At the r2SCAN level, Hf2Ni2Cu (Immm) shows a calculated band gap of 0.0 eV.
At the r2SCAN level, Ba₂RhZn₂ (C2/m, No. 12) shows a Ba-5d N(E_F) per eV per Ba atom of 0.88, a Rh-4d N(E_F) per eV per Rh atom of 0.44 and a Zn-3d N(E_F) per eV per Zn atom of 0.008.
According to r2SCAN, Ba5O(PO4)3 (P63/m) has a ⟨V_Bader⟩(Ba) of 24.5 Å3, a ⟨V_Bader⟩(P) of 2.9 Å3 and a ⟨V_Bader⟩(O) of 17.0 Å3.
According to r2SCAN+rVV10 shifted to the HSE06 gap, BrCaCsI₂ (P4/mmm, No. 123) has an ordinary-ray index of refraction at a wavelength of 589 nm of 1.86 and a refractive index n_c at 589 nm of 1.83.
According to r2SCAN, As₃GeLa₂Rh₄ (P4̄m2, No. 115) has an As-4p N(E_F) per eV per As atom of 0.35.
According to r2SCAN, Al₁₆Pt₃Sc₄ (P4/mmm, No. 123) has a plasma energy of 3.15 eV, an RMS Fermi velocity of 5.72 ×10⁵ m/s, a λ × ρ_0 of 30.1 ×10⁻¹⁶ Ω m², a lowest free-carrier plasma energy of 2.18 eV, a ħω_p (max) of 3.53 eV and a ρ × λ (best axis) of 24.3 ×10⁻¹⁶ Ω m².
At the r2SCAN level, Co₂NbSc₂ (Immm, No. 71) shows a rigidity modulus of 40.7 GPa, a modulus of elasticity in tension of 109 GPa, a Poisson's ratio ν of 0.34, a D_calc of 5.92 g cm⁻³, a modulus of hydrostatic compression of 111 GPa and an elastic anisotropy (universal index) of 0.88.
At the r2SCAN level, K₂O₈PdS₂ (P1̄, No. 2) shows an average Bader charge of K of 0.90 e, an average Bader charge of Pd of 1.01 e, an average Bader charge of S of 4.04 e and an average Bader charge of O of -1.36 e.
According to r2SCAN, AgCNH2S2 (I-42d) has a N quadrupolar coupling constant C_Q (absolute value) of 2.74 MHz, a maximum nitrogen nuclear quadrupole resonance (NQR) frequency of 2.35 MHz, an EFG V_zz (H) of 3.26 ×10²¹ V/m², a η of the EFG at H of 0.16, a H quadrupolar coupling constant C_Q (absolute value) of 0.225 MHz and a maximum hydrogen nuclear quadrupole resonance (NQR) frequency of 0.178 MHz.
At the r2SCAN+rVV10 level, Bi₃RhSr (Pmn2₁, No. 31) shows a number of electrons in occupied 4d states per Rh atom of 8.5, a barycentre of the filled part of the Rh 4d band referenced to the Fermi energy of -2.55 eV, a number of electrons in occupied 6s states per Bi atom of 1.8, a barycentre of the filled part of the Bi 6s band referenced to the Fermi energy of -11.19 eV, a number of electrons in occupied 6p states per Bi atom of 3.4 and a barycentre of the filled part of the Bi 6p band referenced to the Fermi energy of -2.97 eV.
According to r2SCAN, PPt₅Tl (P4/mmm, No. 123) has a ħω_p (intraband, unscreened) of 3.54 eV, a minimum unscreened plasma energy over polarizations of 3.29 eV, a lowest plasmon energy ħω_pl of 18.65 eV, an opaque-surface solar absorptance α_sol of 41 %, a light transmittance τ_v of a 10 nm layer of 16 % and a width of the energy range where the principal components of Re ε differ in sign of 0.00 eV.
At the r2SCAN level, PtGaSn (F-43m) shows a mean atomic volume of 20 A^3/atom.
According to r2SCAN, Al2PuCmO6 (Cm) has a nearest-neighbour bond length d(Al–O) of 1.89 Å, a Cm–O nearest-neighbor distance of 2.39 Å and a nearest-neighbour bond length d(Pu–O) of 2.40 Å.
According to r2SCAN shifted to the HSE06 gap, Er(IO3)3 (P21/c) (remark: 4f levels left out) has a photon energy hν at the 1 per micron onset of direct absorption of 5.20 eV, a calculated offset of the absorption onset above the band gap of 0.06 eV, a photon energy hν at the 10 per micron onset of direct absorption of 5.31 eV, a 589 nm absorption coefficient due to k-conserving transitions of 0.00 per μm and an ideal solar cell efficiency η (thickness L = 0.5 μm, direct absorption) of 0.0 %.
According to r2SCAN, Bi₂Nb₂O₉Sr (Cmc2₁, No. 36) has a bulk modulus K of 72 GPa.
At the r2SCAN+rVV10 level, Br₁₁Hg₅Tl (C2/m, No. 12) shows an occupied Br 4p band centre relative to the VBM of -1.45 eV.
At the r2SCAN level, La6Mg5In (Cmmm) shows a width of the energy range where the principal components of Re ε differ in sign of 0.00 eV and an average interband contribution to Im(ε) in the 800–2500 nm range of 31.
According to r2SCAN, C₂GeSbV₄ (P6̄m2, No. 187) has an interband part of Im ε(ω) at a photon energy of 3 eV of 13 and an interband part of Im ε(ω) at a photon energy of 5 eV of 16.
According to r2SCAN, GeK₂O₄Pb (Pmn2₁, No. 31) has an average Bader charge of K of 0.84 e, an average Bader charge of Pb of 1.28 e, an average Bader charge of Ge of 2.39 e and an average Bader charge of O of -1.34 e.
According to r2SCAN, AgAl₂Au₂ (P1̄, No. 2) (remark: metallic, and in good metals electrons carry most of the heat) has a B/G of 2.96, a compressional wave velocity of 3.84 km/s, a sound velocity v_T (shear mode) of 1.85 km/s, a Debye-averaged speed of sound of 2.08 km/s, a T_Debye of 242 K and a κ_ph,min of 0.64 W m⁻¹ K⁻¹.
According to r2SCAN, Ge₂Li₂RaZn₂ (R3̄m, No. 166) has a Fermi-level density of states g(E_F) in the presence of SOC of 0.24 per eV per atom.
According to r2SCAN, CInNi₂Ru (P4/mmm, No. 123) has a plasma energy of 3.44 eV, an RMS Fermi velocity of 3.41 ×10⁵ m/s, a λ × ρ_0 of 15.3 ×10⁻¹⁶ Ω m², a lowest free-carrier plasma energy of 3.09 eV, a ħω_p (max) of 4.07 eV and a ρ × λ (best axis) of 10.7 ×10⁻¹⁶ Ω m².
At the r2SCAN level, Cu2Au3Zn2 (C2/m) shows a plasma energy of 7.42 eV, an RMS Fermi velocity of 10.8 ×10⁵ m/s, a λ × ρ_0 of 10.0 ×10⁻¹⁶ Ω m², a lowest free-carrier plasma energy of 6.49 eV, a ħω_p (max) of 7.87 eV and a ρ × λ (best axis) of 9.10 ×10⁻¹⁶ Ω m².
According to r2SCAN, B₂Fe₂Ho (I4/mmm, No. 139) has a number of electrons in occupied 5d states per Ho atom of 2.2, a barycentre of the filled part of the Ho 5d band referenced to the Fermi energy of -3.49 eV, a number of electrons in occupied 3d states per Fe atom of 6.7, a barycentre of the filled part of the Fe 3d band referenced to the Fermi energy of -2.68 eV, a number of electrons in occupied 2p states per B atom of 2.6 and a barycentre of the filled part of the B 2p band referenced to the Fermi energy of -3.18 eV.